First-principles data

Calculations on an ordered alloy formed by replacing 1 out of every 2 Ga atoms with In in GaN (space group P6<sub>3</sub>mc) (WZ structure, P3m1 GaInN<sub>2</sub> cell, charge state q = 0, In substituted on whole (0001) planes) with RPBE yield an average lattice constant a (per host unit cell) of 3.426 Å and an average lattice parameter c referred to the host unit cell of 5.601 Å.
With DFT (r2SCAN), we obtain for an ordered alloy formed by replacing 1 out of every 2 Al atoms with Sc in AlN (space group P6<sub>3</sub>mc) (WZ structure, P3m1 AlScN<sub>2</sub> cell, charge state q = 0, Sc substituted on whole (0001) planes) an average lattice constant a (per host unit cell) of 3.320 Å, an average lattice parameter c referred to the host unit cell of 5.168 Å and a solute-induced change in volume ΔV per atom of scandium, referenced to the pure matrix of 7.8 Å3.